| Crystal | Symmetry | Case | Functional | Remark | Result |
|---|---|---|---|---|---|
| Sn–O bond-breaking reaction of H3PO4 with the Sn(CH3)(OH)2-OSn(OH)2CH3 cluster (Sn-oxo photoresist model) in water | - | 1 M etchant, 3 more waters treated explicitly, bond from the metal to the incoming group forms first | r2SCAN-D4/SMD//B3LYP-D4 | this method missed its lab check; the metal has fewer neighbors than in many solids, so may react far more easily than its film; the metal may hold too few waters; ωB97M-V's barriers on metals are below measured ones; forms with a further bridge, which can be much lower, were left out | largest free energy barrier at 25 °C measured from the reactants or any preceding on- or off-pathway minimum 22.5 kJ/mol; log₁₀(k_TST/s⁻¹) per bond (25 °C, [etchant] = 1 M) 8.8 |
| elementary step NH3(ad) → NH2(ad) + H(ad) on acac-modified Ir(111) (ligand density 3.1 nm⁻²) | - | 1.61 nm² cell, acac: acetylacetonate | harmonic transition-state theory on optB88-vdW//rev-vdW-DF2 | the same calculation in rev-vdW-DF2 missed its lab check on clean surfaces' barriers; the layer rearranges into a lower form than its reference; the layer has a lower arrangement that the search missed; the search may have missed a lower arrangement of the layer | log₁₀(k_−1/s⁻¹), reverse step, per site with θ = 1 for each reacting adsorbate, T = 300 °C 8.8 |
| one Al atom on free-standing monolayer 1H-TaS2 with O in place of one S of the upper face | - | - | rev-vdW-DF2 | not checked against measurements | Ea for penetration of the sheet from above, from the landing site 2.91 eV; bottom-to-top penetration barrier (Eb) from the as-landed adsorbed state 2.68 eV |
| aqueous reaction HF + H2F2O2Si2 (SMILES F[Si]1(F)O[SiH2]O1) → SiF3(OSiH2OH) | - | 1 M in pure H2O, no dissociation, no explicit solvent waters | ωB97M-V/SMD//B3LYP-D4 | checked against only a few measurements; the continuum hydrates HF too weakly | G(products) − G(reactants) at 25 °C -127.2 kJ/mol; ΔE_elec of reaction -160.2 kJ/mol |
| silicon-I | - | Os interstitial defect, charge 0, spin 1, about Td symmetry, nucleus: Si with 4 Si at 2.35 to 2.36 Å, 5.95 Å from the atom with the most spin, mean of 12 alike | r2SCAN on HSE06 geometries | the isotropic part lacks core polarization | isotropic hyperfine constant a(²⁹Si) -4.59 MHz; ²⁹Si anisotropic HFCC A_aniso (A∥ = A_iso + 2A_aniso) -0.43 MHz |
| single Ti adatom on 4% biaxially tensile-strained freestanding monolayer 2H-WS2 | - | - | rev-vdW-DF2 | not checked against measurements | neutral defect formation energy (hcp titanium reference) 1.98 eV |
| AlN(10-10), with one OH on each top Al and one H on each top N, after replacing 4.3 OH per nm² by F | - | 0.93 nm² cell | r2SCAN+rVV10 | the starting surface has a lower form | mean Bader charge of added F bonded to 1 Al -0.89 e; d(F-Al), mean for added F bonded to 1 Al 1.668 Å |
| wz-AlN with O impurities on 6.25% of anion lattice sites, compensated by vacancies on 2.08% of cation lattice sites | - | (0001) thin film biaxially strained by +1%, Al47N45O3 simulation cell | LDA | the same calculation in r2SCAN+rVV10 missed its lab check | ε∞,⊥ 4.37; ion-clamped dielectric constant parallel to c 4.55 |
| cleavage of the Ge-O bond in the Ge model cluster GeH2(GeH3)-OH by aqueous H3PO4 | - | associative pathway, 3 additional explicit waters, etchant concentration 1 mol/L | ωB97M-V/SMD//B3LYP-D4 | this method missed its lab check; no saddle was found, so a constrained structure stands in for it | electronic energy ΔE of the second TS (rupture of the Ge–O bond) measured from the separated reactants -36.6 kJ/mol |
| the gas-phase dissociation Zn(tBu) → Zn + tBu | - | - | PBE0-D3(BJ)//ωB97X-D3(BJ) | not checked against measurements | bond dissociation energy at 0 K 0.23 eV |
| loss of one H atom from adsorbed AlH2I to the Al/Sc-terminated Al3Sc(111) surface, leaving AlHI* and H* | - | - | rev-vdW-DF2 | this method missed its lab check | activation barrier relative to the adsorbed reactant 0.03 eV; transition-state energy referenced to the vapor-phase reactant -1.88 eV |
| polar orthorhombic (Pca21) Hf0.5Zr0.5O2 with Mg on 3.12% of the cation sites and compensating vacancies on 1.56% of the O sites | - | (001) film at +1% biaxial strain, one quasi-random Zr16Hf15MgO63 cell | r2SCAN | not checked against measurements | lattice constant a 5.310 Å; b lattice parameter 5.100 Å; cell parameter c 5.061 Å |
| a free-standing (101) film of 8 cation layers cut from polar orthorhombic (Pca21) Hf0.5Zr0.5O2 | - | polar axis c, Hf and Zr in alternate planes, with 1 × (O replaced by 2 F) on each face per 37 Å² cell | one-shot HSE06 on r2SCAN+rVV10 orbitals and geometries | not checked against measurements; it may have no barrier to the lower form; only metastable; the k-mesh can miss a band edge | ionization energy I at the face with positive polarization charge 7.48 eV; ionization energy (IE) at the face with negative polarization charge 9.33 eV; electron affinity χ of the positively poled surface 2.93 eV; P− surface electron affinity 4.79 eV; calculated band gap (counting any surface states) 4.54 eV |
| zinc-blende GaSb | F-43m | interstitial Cu | r2SCAN+rVV10 | - | Bader charge of the Cu atom in charge state +1 0.09 e |
| MoO2(ads) → MoO(ads) + O(ads) on tetragonal MoSi2(110) (Mo/Si termination) | - | - | r2SCAN+rVV10//rev-vdW-DF2 | this method puts whole depositions too far uphill | ΔE of reaction with adsorbates at infinite separation 0.89 eV |
| amorphous HfO2 surface at a coverage of 6.7 OH per nm² | - | Mg atom (bonded to 6 C, and to 2 O of the surface) of intact adsorbed MgCp2, surface coverage 0.84 nm⁻² | r2SCAN+rVV10 | one small patch, and a learned potential made the glass; partly dissociated, with a bond stretched by over 18% | minimum bond distance r_min(Mg–C) 2.38 Å; max. Mg-C bond distance 2.49 Å; Mg–O(surf) bond length 2.03 Å; perpendicular height above the outermost heavy atom of the adsorbate-free substrate 0.4 Å |
| monoclinic zirconia | P21/c, no. 14 | Ni interstitial defect | HSE06 | - | nearest-neighbor Ni-O distance (charge state +3) 1.78 Å; nearest-neighbor Ni-O distance (charge state +2) 1.84 Å; nearest-neighbor Ni-O distance (charge state +1) 1.97 Å; nearest-neighbor Ni-O distance (charge state 0) 1.87 Å |
| H interstitial in an amorphous In-Zn mixed oxide (In:Zn = 1:1 by moles of metal) | - | - | r2SCAN | a learned potential made the glass; not checked against measurements; the RPA puts such levels lower in energy; some of its traps are shallow in r2SCAN, and may ionise in a larger cell | inter-sample standard deviation of the +1/-1 thermodynamic charge transition level, between the lowest-energy sites of each charge state 0.22 eV |
| CH3F on fluorinated α-Al2O3(0001) with 15.3 bridging F/nm² | - | intact molecule, surface coverage 0.73 nm^-2 | RPBE-D3//r2SCAN+rVV10 | not checked against measurements | adsorption energy E_ads (negative = exothermic) -0.15 eV |
| gas-phase dissociative ionization e⁻ + Si(NMe2)(OH) → Si(NMe2)⁺ + OH + 2 e⁻ | - | - | PBE0-D3(BJ)//ωB97X-D3(BJ) | not checked against measurements | thermodynamic threshold energy at 0 K 11.48 eV |
| interstitial boron at the coincidence boundary between the (110) face of tetragonal MoSi2 and the N-terminated TiN(111) surface | - | A = 0.71 nm² per solute, coincidence lattice of 4:9 surface meshes, azimuthal rotation 0.1°, TiN strained by 0.9% and 0.6% | RPBE | the same calculation in r2SCAN missed its lab check; an idealized interface, with no sites tried inside the TiN; the fracture surfaces are metastable | solute-induced change in the work of separation per solute atom in the Rice-Wang model, solute on the MoSi2 side after fracture (negative = embrittling) 0.58 eV |
| F⁻ formation from gaseous CH2FI by electron-induced ion-pair dissociation, leaving CH2I⁺ | - | - | CCSD(T)//ωB97X-D3(BJ) | not checked against measurements | thermodynamic threshold energy at 0 K 9.47 eV |
| Ge(110) slab with H atoms on the remaining surface sites | - | band of the scissor of SiH2 bonded to C and Ge (one mode per cell) at the reacting site after the step SiH3CH3(g) → SiH2CH3* + H* (at two bonded surface atoms (bare Ge and bare Ge)), cell area 1.4 nm² | PBEsol | not checked against measurements; the product may have lower forms | IR band intensity per simulation cell (electric field along the surface normal) 2.6 km/mol |
| In-Ga-Zn oxide (amorphous, 2:1:1 metal atomic ratio) | - | O atom (bonded to 2 In and 1 Zn at 1.90 to 2.06 Å), melt-quench model no. 1, without defects | LAK on r2SCAN geometries | such values missed their lab check; a learned potential made the glass | C_Q(¹⁷O) 4.38 MHz |
| amorphous Ga-Zn-O with Ga:Zn = 1:5 | - | Zn atom (neighbours O at 1.86, 1.99, 2.05 and 2.11 Å; nearest metal Zn at 2.82 Å; 3.46 Å from the defect) at an O vacancy holding two H (charge +1; as two H on metals; the missing O was bonded to 2 Ga and 1 Zn; nearest metals Ga at 1.7 Å, Zn at 1.8 Å, Ga at 2.9 Å, Zn at 3.5 Å and Zn at 3.5 Å) | HSE06 on r2SCAN geometries | a learned potential made the glass; this form is never the stable one in HSE06 | Ns↑ − Ns↓ in the atom's PAW sphere 0.000 electrons; on-site p spin magnetisation within the PAW radius 0.001 electrons; net spin of d character in the atom's projector augmented-wave sphere 0.004 electrons |
| Hf0.5Zr0.5O2 in the tetragonal P42/nmc structure with Lu replacing 18.8% of the cations, charge-balanced by vacancies on 4.69% of the O sites | - | unstressed, disorder represented by a single Hf13Zr13Lu6O61 quasirandom cell | r2SCAN+rVV10 | nearer to cubic than to tetragonal | effective coordination number of Lu 7.5; average length of bonds to Lu 2.279 Å; effective coordination number of Hf 6.7; average length of bonds to Hf 2.138 Å; effective coordination number of Zr 6.9; average length of bonds to Zr 2.161 Å |
| gas-phase reaction e + BFCl2 → BFCl + Cl⁺ + 2e | - | - | CCSD(T)//ωB97X-D3(BJ) | not checked against measurements | thermodynamic threshold energy at 0 K 18.03 eV |
| wurtzite AlN with 16.7% Zn and 8.33% V on the cation sublattice | - | unstressed, disorder represented by a single Al36Zn8V4N48 quasirandom cell | PBEsol | the gap is narrow, which makes responses unsure | κ⊥ (static, perpendicular to c, fixed strain) 10.43; ε33^S (static) 12.54 |
| reaction CN* → C* + N* on N/Ti-terminated TiN(100) | - | - | rev-vdW-DF2 | this method missed its lab check; a much lower path may exist | activation barrier relative to the adsorbed reactant 3.45 eV |
| a-SiO2 with a surface OH coverage of 4.1 per nm² | - | reaction O-[C3H9Si]* + Ru(acac)2(CO)2 → O-Ru(acac)(CO)2* + [C3H9Si]acac (Ru(acac)2(CO)2 = bis(acetylacetonato)dicarbonylruthenium) at a full inhibitor layer of (dimethylamino)trimethylsilane (bound by SiMe3(NMe2) + H* → SiC3H9* + C2H7N; 2.8 per nm²), less one molecule per cell,, 1.45 nm² supercell | optB88-vdW//r2SCAN+rVV10 | not checked against measurements; a higher saddle may lie on the way; one patch of a glass that a learned potential made; the slab has a lower form | energy of the transition state with respect to the separated reactants 2.00 eV |
| Ru at the coincidence interface of Cu(111) with Ru(0001) | - | 1 solute per 0.72 nm², 13:12 surface unit cell match, twist angle 16.1°, Ru strain -2.7% and -2.7% | RPBE | the same calculation in r2SCAN missed its lab check; an idealized interface, with no sites tried inside the Ru; the conductor would break within itself first | change in Griffith work of interfacial separation per solute atom (Rice-Wang, negative if embrittling), solute on the copper fracture surface 0.52 eV |
| pair of neutral H and Ti atoms in vacuum | - | ΔE = E_pair − ΣE_atom, lowest electronic state identified | scalar-relativistic Hartree-Fock | not checked against measurements | interatomic potential at 0.05 Å 4498.8 eV; interatomic potential at 0.07 Å 2871.1 eV; interatomic potential at 0.1 Å 1713.8 eV; interatomic potential at 0.125 Å 1215.3 eV; interatomic potential at 0.15 Å 908.6 eV; interatomic potential at 0.2 Å 563.0 eV |